First-principles data

NbMoCu (#129) by PET-OMat-S (machine-learned potential) (remark: without LO-TO splitting) → highest phonon wavenumber at q = 0 (without LO–TO splitting) 237 cm-1